r²SCAN with HSE06 band edges run on BaGeF6 (space group R-3m), As_Ge finished: transition level above valence band (+1/-1) = 5.25 eV, transition level below conduction band (+1/-1) = 3.31 eV
r²SCAN+rVV10 with HSE06 band edges run on MgCdSe2 (space group P-4m2), V_Cd finished: unpaired electrons (charge +2) = 0.00, unpaired electrons (charge -1) = 1, unpaired electrons (charge -2) = 0.00
DFT-r2SCAN run on Pr(SO4)Cl(11-2) slab (space group P21/c), O-terminated, with O beneath, from the bulk band edges (remark: 4f levels left out) finished: electron affinity = 2.89 eV
r²SCAN+rVV10 run on Rb3Sc2Cl9(10-11) slab (space group R-3c), terminated by Cl (out of RbCl3), with RbCl2 (out of RbCl3), Sc, Cl, RbCl, Cl, Sc, RbCl3, RbCl3 and Sc beneath, from the bulk band edges finished: electron affinity = 3.54 eV
r²SCAN+rVV10 with HSE06 band edges run on KCu2NbSe4 (space group Ama2), Cu_Nb finished: unpaired electrons (charge -2) = 2, unpaired electrons (charge -3) = 1
r²SCAN with HSE06 band edges run on SrSn(PO4)2 (space group C2/c), N_O, at (0.16, 0.46, 0.4), Wyckoff 8f, defect E_form minimized over allowed chemical potentials finished: formation energy with Fermi level in mid gap = 2.62 eV
DFT-r2SCAN run on Cr3GeN(110) slab (space group P-421m), Cr2Ge2-terminated, with Cr beneath and, on the other side, Cr-terminated, with Cr2N2 beneath finished: mean surface energy = 1.38 J/m², mean tensile surface stress averaged over directions = 2.4 N/m
DFT-r2SCAN run on V4GaC3 (space group P63/mmc), (10-11) surface, ending in Ga (out of VGa) over V, V, C, VC, Ga (out of VGa), C, V (out of VGa), V, V (out of VC), V, C, C, C and VC finished: work function = 4.24 eV
DFT-r2SCAN run on apatite-type Sr10(PO4)6S, V_Sr^0, Wyckoff position 2d (1/3, 2/3, 0.52), Sr-rich conditions finished: unrelaxed formation energy = 9.99 eV
r²SCAN with HSE06 band edges run on tetragonal perovskite SrZrO3, Zr_Sr, at the allowed chemical potentials that minimize its formation energy (remark: further charges may be stable; The perfect crystal gains by a distortion that a defect or a carrier set off in another calculation, so it is probably unstable at 0 K, and these numbers are for the undistorted form) finished: formation energy with Fermi level in mid gap = -1.83 eV
DFT-r2SCAN run on GdIr2(100) slab (space group Fd-3m), terminated by a half-occupied layer of Gd, with 2 Ir beneath finished: surface energy = 2.06 J/m²
DFT-HSE06 run on ZnGa2GeN4(110) slab (space group I-42m), N-terminated, with 2 Ga beneath, from the bulk band edges finished: electron affinity = 3.66 eV